amorphous InGaZnO_x (In/Ga/Zn molar ratio 3/1/1), In atom (bonded to 5 O; to 6 O without the defect; 2.52 Å from the defect) at an O vacancy (charge +2; the missing O was bonded to 2 In, 1 Ga and 1 Zn; nearest metals Zn at 2.1 Å, In at 2.5 Å, In at 2.5 Å, Ga at 2.7 Å and In at 3.5 Å) by HSE06 on r2SCAN geometries (remark: such values missed their lab check, which had only other elements; a learned potential made the glass; includes a lasting rearrangement of the glass) -> C_Q (e²qQ/h) of ¹¹⁵In 122 MHz
Mg and Si co-doped wurtzite AlN (8.33% and 8.33% of cation sites, respectively), (0001) film, ε_xx = ε_yy = +1%, single SQS cell (Al40Mg4Si4N48) by r2SCAN+rVV10 (remark: this method missed its lab check) -> basal-plane high-frequency permittivity ε_∞,11, 3 ∥ c 4.25, ε_∞ parallel to c 4.42
6.25 cat% Y-doped polar orthorhombic ZrO2 (Pca21) with charge-compensating vacancies on 1.56% of the oxygen sites and dopants sequentially filling neighboring cation layers perpendicular to the c axis, zero stress, Zr30Y2O63 supercell, homogeneous switching via Pbcm with O atoms crossing the cation planes by HSE06 on r2SCAN+rVV10 geometries (remark: not checked against measurements) -> ΔE_sw (switching barrier) 175.0 meV per formula unit
bare copper(111), reaction [C5H4N]* + Hf(OtBu)4 → OtBu* + [C5H4N]Hf(OtBu)3* (Hf(OtBu)4 = tetrakis(tert-butoxo)hafnium) at a full inhibitor layer of pyridine (bound by pyridine → C5H4N* + ½ H2; 4.7 per nm²), less one molecule per cell,, 1.48 nm² periodic slab, gas held at 10 Pa by transition-state theory on r2SCAN+rVV10 (remark: not checked against measurements; a surface atom is drawn up, over an unknown barrier; from a constrained structure, not a true saddle; with estimated vibrations) -> log10(ν / s⁻¹) of the reaction out of the adsorbed state at 250 °C 12.7, log10 of the rate constant from the adsorbed state in s⁻¹ at 250 °C -18.3
bare (101)-oriented anatase TiO2 substrate, ordered monolayer of the carboxylic acid C9H18O2 (R-COOH → RCOO* + H*, R = octyl, H* on a surface anion), 5.17 × 10¹⁴ molecules/cm², 2 per cell by rev-vdW-DF2 (remark: this kind of calculation missed its lab check; such changes were mostly too negative) -> ΔΦ (vacuum level shift, no band bending) -1.11 eV
short-circuited SrIrO3/PbZr0.5Ti0.5O3/SrIrO3 (001) capacitor with a tetragonal P4mm film and IrO2-terminated electrodes, 17 cation planes thick, ending in PbO, ordered alloy, cubic perovskite SrIrO3 strained to fit the film, abrupt single-domain model by PBEsol with a finer k-mesh on r2SCAN+rVV10 geometries (remark: the same calculation in HSE06 missed its lab check; sensitive to spin) -> conduction-band offset from the electrode Fermi level (P away from the interface) 1.59 eV, electron SBH at the interface on the head side of the polarization vector 0.50 eV, Schottky barrier for holes Φ_Bp (P away from the contact) 0.82 eV, hole SBH at the interface on the head side of the polarization vector 1.91 eV
amorphous InGaZnO4 of low density (5.24 g/cm³), O atom (bonded to 1 In, 1 Ga and 1 Zn at 1.87 to 2.12 Å), defect-free, quenched sample 1 by DFT-r2SCAN (remark: such values missed their lab check; a learned potential made the glass) -> NQCC C_Q for ¹⁷O 4.73 MHz, asymmetry parameter of the nuclear quadrupole interaction 0.15
Fe–Xe pair (neutral atoms, isolated), lowest electronic state found, relative to the separated-atom limit by scalar-relativistic ωB97M-V (remark: not checked against measurements) -> interaction energy ΔE_int at 0.3 Å 8680.4 eV, interaction energy ΔE_int at 0.35 Å 5865.1 eV, interaction energy ΔE_int at 0.4 Å 4114.4 eV, interaction energy ΔE_int at 0.45 Å 2950.2 eV, interaction energy ΔE_int at 0.5 Å 2111.8 eV, interaction energy ΔE_int at 0.6 Å 1137.4 eV
the reaction Ti(cyclo[CCHCHCHCH])Cl3* → TiCl3* + cyclo[CCHCHCHCH]* on Al-terminated γ-TiAl(110) by harmonic transition-state theory on RPBE//rev-vdW-DF2 -> log10 of the rate constant of the forward reaction in s⁻¹ at 200 °C 8.1, log10 of the rate constant of the forward reaction in s⁻¹ at 300 °C 9.0, log10 of the rate constant of the forward reaction in s⁻¹ at 400 °C 9.6
the gas-phase dissociation (COF)2⁺ → CFCFO⁺ + O, parent molecule: oxalyl fluoride by ωB97M-V//ωB97X-D3(BJ) (remark: not checked against measurements) -> 0 K dissociation energy 6.04 eV
the aqueous cleavage of the Si-N bond of Si(NH2)2-NH in the ring Si(NH2)2NH(SiH2NH)2 (a cluster model of silicon nitride) by F⁻, 3 further explicit waters, etchant at 1 mol/L, associative path by r2SCAN-D4/SMD//B3LYP-D4 (remark: this method missed its lab check) -> free energy of the product complex with respect to the isolated reactants at 25 °C -9.7 kJ mol⁻¹
TaCl3(OSiH3)⁺ + Cl + 2e⁻ channel in electron ionization of gaseous TaCl4(OSiH3) by B2GP-PLYP-D3(BJ)//ωB97X-D3(BJ) (remark: not checked against measurements) -> 0 K thermochemical threshold energy 10.34 eV
otherwise H-saturated 4H-SiC(11-20) surface, band of the antisymmetric deformation of SiH3 bonded to C (the higher in wavenumber of 2 such; one mode per cell) at the reacting site after the step SiH4(g) → SiH3* + H* (at two bonded surface atoms (bare Si and bare C)), cell covering 1.1 square nanometres by rev-vdW-DF2 (remark: the product may have lower forms) -> vibrational frequency in the harmonic approximation 960 cm⁻¹
HfF4 (100) surface, reaction Hf(CF3COO)2* + F* + CF3COOH(g) → Hf(CF3COO)3* + HF(g) at a top Hf atom (originally bonded to 6 F), simulation cell with a 1.52 nm² cross-section parallel to the surface by HSE06-D3(BJ)//r2SCAN+rVV10 (remark: not checked against measurements) -> reaction energy of the ligand uptake step -0.49 eV
ethylcyclopentadienyl adsorbates on nickel (111), 1.32 nm² of surface per periodic cell by rev-vdW-DF2 -> surface work function at 0.8 adsorbates/nm² 4.50 eV, average net Bader charge on each adsorbate at 0.8 nm^-2 -0.26 e, surface work function at 1.5 adsorbates/nm² 3.95 eV, average net Bader charge on each adsorbate at 1.5 nm^-2 -0.35 e, surface work function at 2.3 adsorbates/nm² 3.64 eV, average net Bader charge on each adsorbate at 2.3 nm^-2 -0.40 e
Mg and V co-doped wurtzite AlN (25% and 12.5% of cation sites, respectively), stress-free, Al30Mg12V6N48 SQS supercell, one configuration by r2SCAN+rVV10 (remark: the same calculation in HSE06 missed its lab check) -> calculated band gap (counting any defect levels) 0.5 eV
the gas-phase dissociative electron attachment e⁻ + RhF(OH) → RhF⁻ + OH by CCSD(T)//ωB97X-D3(BJ) (remark: not checked against measurements; a ground state's spin is unsure) -> 0 K thermochemical threshold energy 2.15 eV
gas-phase reaction Se(OEt)2 → Se(OEt) + OEt by ωB97M-V//PBE0-D3(BJ) (remark: not checked against measurements) -> BDE at 298 K 233.8 kJ mol⁻¹, Gibbs free energy change of the reaction at 298 K and 1 bar 176 kJ mol⁻¹, Gibbs free energy change of the reaction at 500 K and 1 bar 134 kJ mol⁻¹, Gibbs free energy change of the reaction at 700 K and 1 bar 93 kJ mol⁻¹
β-Si3N4 in P63/m, Mg on Si's site next to O on N's site, charge 0, spin 1/2, on the N site with 3 Si at a mean 1.74 Å, about C1 symmetry, nucleus: O with 2 Si at 1.68 to 1.70 Å and 1 Mg at 1.96 Å, part of the defect, 3.2 Å from the atom with the most spin by DD-PBE0 on HSE06 geometries -> ¹⁷O isotropic hyperfine coupling constant 1.57 MHz, A_dip(¹⁷O) (A∥ = A_iso + 2A_dip) -0.23 MHz, ¹⁷O quadrupole coupling constant -5.31 MHz, site spin magnetisation (Voronoi-cell integration) -0.001 electrons
Pca21-phase Hf0.5Zr0.5O2 with scandium on 6.25% of its cation sites, 1.56% of its O sites vacant to compensate and a further 1.56% vacant without compensation, stress-free, Hf15Zr15Sc2O62 SQS supercell, one configuration by DFT-r2SCAN (remark: not checked against measurements) -> lattice parameter a 5.259 angstrom, b-axis lattice constant 5.051 angstrom, c-axis lattice parameter 5.080 angstrom
dissociation step *CHC(O)CCO → *CHC(C)O + *CO on the (211) facet of Ir by harmonic transition-state theory on rev-vdW-DF2 (remark: this method missed its lab check on barriers) -> log10 of the rate constant of the forward reaction in s⁻¹ at 200 °C 8.3, log10 of the rate constant of the forward reaction in s⁻¹ at 300 °C 9.2, log10 of the rate constant of the forward reaction in s⁻¹ at 400 °C 9.9, log10 of the reverse rate coefficient in s⁻¹ per surface site at 300 °C, for unit coverages of the reacting species -6.8
a 5-layer stack of WSe2 in AbA BcB CaC AcA CaC stacking, sites lettered from the bottom, anions in capitals by DFT (LDA) (remark: not checked against measurements) -> distance between neighboring atomic planes at the interface of layers 1 and 2 from the bottom 3.081 angstrom, distance between neighboring atomic planes at the interface of layers 2 and 3 from the bottom 3.088 angstrom, distance between neighboring atomic planes at the interface of layers 3 and 4 from the bottom 3.072 angstrom, distance between neighboring atomic planes at the interface of layers 4 and 5 from the bottom 3.066 angstrom
clean C54-TiSi2(001), Cl atom (bonded to Si, and to Ti of the surface; Cl-Si 2.45 Å, Cl-surface Ti 2.42 Å; one of 2 alike) of intact adsorbed Si2Cl6, areal coverage of 0.64 per square nanometer by PBEsol ΔSCF on r2SCAN+rVV10 geometries (remark: not checked against measurements; the thin slab distorts; the surface is metastable, as it has a lower form; partly dissociated, with a bond stretched by over 18%; at best metastable, as a reacted form is lower; a bond of the surface opens) -> Cl 2p3/2 XPS chemical shift referenced to Cl bonded to Si in the free Si2Cl6 molecule after addition of the adsorbate-free surface's work function -3.65 eV
reaction Rh(acac)3(g) + 3/2 SiH4(g) → Rh(s) + 3/2 SiH3OC(CH3)(CHC(CH3)(O))(g) + 3/2 Hacac(g), Hacac: acetylacetone (enol), acac: acetylacetonate by r2SCAN+rVV10//rev-vdW-DF2 (remark: this method missed its lab check, putting depositions too far uphill) -> electronic contribution to the reaction energy -0.86 eV, ΔG_rxn (200 °C, each gas at 1 bar) -1.53 eV, ΔG_rxn (300 °C, each gas at 1 bar) -1.68 eV, ΔG_rxn (400 °C, each gas at 1 bar) -1.83 eV